Simulation summary

Calculations on Ti at the Σ9 (221)[1-10] symmetric tilt grain boundary in bcc Mo (one solute atom per 0.89 nm²) with r²SCAN (remark: not checked against measurements) yield a free-surface segregation energy, ΔE<sub>seg</sub>^FS, relative to substitutional solute in bulk Mo, for the lowest-energy site on either fracture surface (negative = segregation favored) of -0.17 eV.